Simulation summary

HSE06//r2SCAN+rVV10 run on initially bare monoclinic HfO2(-111), after adsorbing 10.7 HBr per nm², 1.31 nm² cell (remark: a rebuilt layer, which a real surface needn't reach) finished: highest occupied level of the slab's upper half (relative to vacuum) = -7.91 eV, lowest unoccupied level of the slab's upper half (relative to vacuum) = -3.42 eV
DFT (r2SCAN) run on polar orthorhombic (Pca21) Hf0.5Zr0.5O2 with Be on 3.12% of the cation sites and compensating vacancies on 1.56% of the O sites, (111) film at +2% biaxial strain, one quasi-random Zr16Hf15BeO63 cell, single domain, axis 1 the long one and 3 along the polarization as counted from fluorite (remark: not checked against measurements) finished: piezoelectric constant e33 = -1.10 C/m², piezoelectric constant e31 = -2.19 C/m², piezoelectric constant e32 = -1.69 C/m², piezoelectric constant e15 = -0.18 C/m², piezoelectric constant e24 = 0.88 C/m²